DFT results

According to DFT (r2SCAN), hexagonal Mg2Rh2Zn3Pb (P63/mmc) has a formation energy of -0.21 eV atom⁻¹. According to DFT (r2SCAN), CsFeVO4 (I-4) has a formation energy of -2.21 eV atom⁻¹. At the DFT (PBE) level, tetragonal Mn2RhPt (P4/mmm) shows a formation energy of -0.36 eV atom⁻¹. At the rev-vdW-DF2 level, Cu5Te2 (R-3m) shows a formation energy of -0.01 eV atom⁻¹.